Simulation summary

crystal; symmetry; theory; remark; formation energy [eV per atom]
AlMoRhRu; P4mm; r2SCAN meta-GGA; -; -0.50
RuPtAgGa; F-43m; r2SCAN meta-GGA; -; 0.01
TiAgAl2; P4/mmm; DFT (PBEsol); -; -0.33
half-Heusler AuMgSn; -; PET-OMAD-S (machine-learned potential); -; -0.47
ordered Ba₀.₂₅Sr₀.₇₅; Fm-3m; DFT (PBEsol); -; 0.01
AlIn₂N₂P; I-4m2; DFT (PBEsol); -; -0.34
N₄NbSi₃; Pm-3m; PET-OMat-S (machine-learned potential); -; 0.17
magnesium germanium nitride; P3m1; SCAN; -; -0.55
Au₅Ca; F-43m; PBE+D3(BJ); doubtful: it includes the strain energy of another functional's geometry; -0.40
BaK₃; Fm-3m; optB88-vdW; -; 0.10
ordered Ta₀.₅Nb₀.₅Mo; Fm-3m; DFT (PBEsol); -; -0.16
Cu2RhAg; P3m1; PET-OMat-S (machine-learned potential); -; 0.13